Computed values

When an O atom (bonded to 1 In, 2 Ga and 1 Zn; to 1 In, 1 Ga and 1 Zn without the defect; 3.55 Å from the defect) at an O vacancy (charge 0; the missing O was bonded to 1 In, 1 Ga and 2 Zn; nearest metals Zn at 1.4 Å, Zn at 1.7 Å, In at 2.3 Å, Ga at 2.7 Å and Ga at 3.1 Å) in amorphous InGaZnO$_4$ cooled from the melt at 3 K/ps is calculated with r2SCAN meta-GGA (remark: such values missed their lab check; a learned potential made the glass; includes a lasting rearrangement of the glass), the nuclear quadrupole coupling constant C_Q of ¹⁷O is -2.48 MHz and the asymmetry parameter η of the electric field gradient tensor is 0.37.